First-principles data

| Crystal | Case | Theory | Remark | Fermi-referenced W 4f7/2 XPS binding energy calibrated to a single measured peak [eV] | W 4f7/2 chemical shift referenced to the substrate's own W 4f7/2 line [eV] | Initial-state contribution to the W 4f7/2 core-level shift relative to the substrate peak [eV] | Final-state (screening) contribution to the W 4f7/2 binding energy shift from the substrate line [eV] |
|---|---|---|---|---|---|---|---|
| W(110) (clean surface) | surface W atom (bonded to 10 W, and to O and C of the adsorbate; level with the adsorbate-free surface's top heavy atom; one of 3 alike) beside the adsorbed product of the step Mo(CO)6 → Mo(CO)5* + CO*, surface coverage 0.88 nm⁻² | r²SCAN ΔSCF on r²SCAN+rVV10 geometries | its lab check passed, but had no case like this; the product may have lower forms | 31.44 | 0.05 | 0.14 | -0.09 |